DFT results

Task: estimate the r²SCAN result for BC2As (Pmm2).
Answer: density of electronic states g(E) within roughly 0.2 eV on either side of the Fermi level 0.010 states/eV per atom

Q: What does GGA-PBEsol give for CoSi2 (I4/mmm)?
A: The density of electronic states g(E) within roughly 0.2 eV on either side of the Fermi level is 0.348 states/eV per atom, the average vF is 5.896 10⁵ m/s and the total-energy difference E − E_Cmce is 336.4 meV/atom.